First-principles data

Ag8Sn in I4/mmm, #139 | PET-OMat-S (machine-learned potential) | c44 31.26 GPa | ν_VRH 0.394 | polycrystalline longitudinal elastic wave velocity vl 3.310 km s⁻¹ | speed of sound (shear waves, polycrystal) 1.387 km s⁻¹ | Debye temperature from elastic constants 176.6 K
Na2HfI6 in R-3, #148, 2D form, 1-layer | GW (G₀W₀@r2SCAN) | calculated VBM–CBM gap 5.14 eV
AgCuIn2Te4 in I-42m, #121 | r2SCAN | bulk modulus B0 45 GPa
RhBi2 in P-1, #2, neutral vacant Rh site (VRh) (site 2 of 2), supercell size: 24 atoms | r2SCAN | D(E) averaged from about 0.4 eV below to about 0.4 eV above EF 0.354 states/eV per atom
CdZn3O4 in R-3m, neutral Zn vacancy (site 1 of 2), 32-atom cell, from the pure elements | PBEsol | defect formation energy 4.27 eV
CsLiPbSe2 in C2/m, (100) surface, 7.6 Å film | HSE06 | average distance from each atom to its closest neighbor 2.827 Å | separation of the film's two opposite outermost atomic planes 5.994 Å | min. internuclear distance 2.590 Å
BiAs3Te3 in Cm, #8 | PBEsol | calculated VBM–CBM gap 0.00 eV
CaCuAs in P-6m2, #187, neutral vacant As site (VAs), 24-atom supercell, referenced to the pure elements | r2SCAN+D3(BJ) | defect formation energy 3.98 eV
KCrS2 in P-3m1, #164, (10-10) slab, 9.3-Å-thick slab | HSE06 | electron affinity (EA) 3.17 eV
InGa7P5As3 in Cm, neutral As vacancy (site 1 of 3), 32-atom cell | r2SCAN | avg. 1NN radial relaxation around the defect (+ outward, − inward) -0.136 Å | maximum atomic displacement in the host lattice 0.485 Å
Pt2Pd8Sn in C2/m, (001) surface, 11.9 Å film | optB88-vdW (remark: doubtful: it includes the strain energy of another functional's geometry) | surface energy per unit area 2.13 J/m^2
Nb5Co in P4/mmm, #123 | PET-OMat-S (machine-learned potential) | cell volume per atom 17.1 Å³ per atom